Computed values

the reaction CH3CHC(O)CHC* → CH2CHC(O)CHC* + H* on Ru(0001) by rev-vdW-DF2 → C–H distance in the transition state, breaking bond 1.37 Å, ν‡ (magnitude of the imaginary frequency, fixed slab) 396 cm-1, Bader charge on the adsorbate in the transition state (net) -1.01 e, ZPVE correction to the forward barrier height -0.12 eV